With PBEsol, we obtain for hexagonal AuCaAs in #194 a cell volume per atom of 21.8 Å³/atom.